DFT results

isolated slab with 6 metal-atom layers built from bulk P21/c ZrO2 in the (-111) orientation, 2 H2O per face per 44 Å² cell, 2 Gd_Zr and 1 O vacancy, surface-layer dopants by PBEsol on r²SCAN+rVV10 geometries (remark: the same calculation in r2SCAN+rVV10 missed its lab check) => segregation energy relative to the film center (negative if favorable) -0.839 eV per Gd